At the r2SCAN+rVV10 with HSE06 band edges level, F-43m CdSe(110) on Fm-3m NaI(100) shows a valence band offset of the film with respect to the substrate of 0.53 eV and a conduction band offset of the film with respect to the substrate of -2.55 eV. According to r2SCAN+rVV10 with HSE06 band edges, the SrTiO3(110) (Pm-3m)/Cu2SnS3(010) (Cc) heterojunction has a valence band offset of the film with respect to the substrate of -2.58 eV and a conduction band offset of the film with respect to the substrate of 0.15 eV. According to r2SCAN+rVV10 with HSE06 band edges, Pca21 HfO2(100) on Pnma Sr3GeO(010) has a valence band offset of the film with respect to the substrate of -5.52 eV and a conduction band offset of the film with respect to the substrate of -0.14 eV. At the r2SCAN+rVV10 with HSE06 band edges level, the BaTiO3(110) (P4mm)/V2MoO8(010) (Cmm2) heterojunction shows a valence band offset of the film with respect to the substrate of -0.43 eV and a conduction band offset of the film with respect to the substrate of 0.91 eV. According to r2SCAN+rVV10 with HSE06 band edges, the AlAs(110) (F-43m)/CaO(100) (Fm-3m) heterojunction has a valence band offset of the film with respect to the substrate of 2.36 eV and a conduction band offset of the film with respect to the substrate of -0.97 eV. According to r2SCAN+rVV10 with HSE06 band edges, Fm-3m BaF2(110) on Fd-3m La2Zr2O7(110) has a valence band offset of the film with respect to the substrate of -2.49 eV and a conduction band offset of the film with respect to the substrate of 0.79 eV. At the r2SCAN+rVV10 with HSE06 band edges level, the CdS(11-20) (P6_3mc)/ZnSiO3(110) (C2/c) heterojunction shows a valence band offset of the film with respect to the substrate of 1.77 eV and a conduction band offset of the film with respect to the substrate of -1.59 eV. At the r2SCAN+rVV10 with HSE06 band edges level, the RbO(011) (Immm)/CuSbS2(001) (Pnma) heterojunction shows a valence band offset of the film with respect to the substrate of -0.20 eV and a conduction band offset of the film with respect to the substrate of 1.66 eV. According to r2SCAN+rVV10 with HSE06 band edges, Pm-3m SrTiO3(110) on Ia-3 Dy2O3(110) (remark: 4f levels left out) has a valence band offset of the film with respect to the substrate of 0.04 eV and a conduction band offset of the film with respect to the substrate of -2.11 eV. According to r2SCAN+rVV10 with HSE06 band edges, the Te(10-10) (P3_121)/GeO2(100) (P4_2/mnm) heterojunction has a valence band offset of the film with respect to the substrate of 4.05 eV and a conduction band offset of the film with respect to the substrate of 0.71 eV. According to r2SCAN+rVV10 with HSE06 band edges, P-43m Cu3TaSe4(100) on P4/nmm Ba2OTe(001) has a valence band offset of the film with respect to the substrate of -0.30 eV and a conduction band offset of the film with respect to the substrate of -0.32 eV. According to r2SCAN+rVV10 with HSE06 band edges, the Y2S3(10-1) (P2_1/m)/KMgF3(100) (Pm-3m) heterojunction has a valence band offset of the film with respect to the substrate of 4.74 eV and a conduction band offset of the film with respect to the substrate of -2.72 eV. At the r2SCAN+rVV10 with HSE06 band edges level, the AlInP2(100) (P-4m2) [zincblende (110)]/Mg3Sb2(0001) (P-3m1) heterojunction shows a valence band offset of the film with respect to the substrate of -0.76 eV and a conduction band offset of the film with respect to the substrate of 0.91 eV. According to HSE06, the GaP(110) (F-43m)/AgGaS2(110) (I-42d) heterojunction (remark: this method missed its lab check) has a valence band offset of the film with respect to the substrate of 0.58 eV and a conduction band offset of the film with respect to the substrate of 0.52 eV. At the r2SCAN+rVV10 with HSE06 band edges level, the AlInAs2(100) (P-4m2) [zincblende (110)]/LaRhO3(001) (Pnma) heterojunction shows a valence band offset of the film with respect to the substrate of 1.18 eV and a conduction band offset of the film with respect to the substrate of 0.44 eV. At the r2SCAN+rVV10 with dielectric-dependent hybrid r2SCAN band edges level, the AlInAs2(112) (P-4m2) [zincblende (110)]/AlInP2(100) (P-4m2) [zincblende (110)] heterojunction, lattice match 3 (remark: not checked against measurements) shows a valence band offset of the film with respect to the substrate of 0.54 eV and a conduction band offset of the film with respect to the substrate of -0.24 eV. At the HSE06 level, the AlGaAs2(100) (P-4m2) [zincblende (110)]/ZnSnAs2(110) (I-42d) heterojunction (remark: not checked against measurements) shows a valence band offset of the film with respect to the substrate of -0.40 eV and a conduction band offset of the film with respect to the substrate of 0.70 eV. According to r2SCAN+rVV10 with HSE06 band edges, the NaMgAs(001) (P4/nmm)/ScPdSb(110) (F-43m) heterojunction has a valence band offset of the film with respect to the substrate of -1.14 eV and a conduction band offset of the film with respect to the substrate of 0.21 eV. According to r2SCAN+rVV10 with HSE06 band edges, the GeSb2Te4(0001) (R-3m)/Bi2O2Se(103) (I4/mmm) heterojunction has a valence band offset of the film with respect to the substrate of 0.74 eV. According to r2SCAN+rVV10 with HSE06 band edges, the HgCdTe2(001) (P-4m2) [zincblende (100)]/ZnSe2(100) (Pa-3) heterojunction has a valence band offset of the film with respect to the substrate of 0.16 eV and a conduction band offset of the film with respect to the substrate of -1.06 eV. At the r2SCAN+rVV10 with HSE06 band edges level, the ZnGa2O4(110) (Fd-3m)/AlInAs2(112) (P-4m2) [zincblende (110)] heterojunction shows a valence band offset of the film with respect to the substrate of -3.06 eV and a conduction band offset of the film with respect to the substrate of -0.04 eV. According to r2SCAN+rVV10 with HSE06 band edges, R3m InGaZnO4(11-20) on R-3 ZnPdF6(01-12) has a valence band offset of the film with respect to the substrate of 2.49 eV and a conduction band offset of the film with respect to the substrate of 1.57 eV. At the r2SCAN+rVV10 with dielectric-dependent hybrid r2SCAN band edges level, the Ge(110) (Fd-3m)/ZnSnP2(110) (I-42d) heterojunction (remark: not checked against measurements) shows a valence band offset of the film with respect to the substrate of 0.88 eV and a conduction band offset of the film with respect to the substrate of -0.29 eV. According to r2SCAN+rVV10 with dielectric-dependent hybrid r2SCAN band edges, the MgGeAs2(110) (I-42d)/AgInS2(110) (I-42d) heterojunction (remark: not checked against measurements) has a valence band offset of the film with respect to the substrate of 0.73 eV and a conduction band offset of the film with respect to the substrate of 0.66 eV.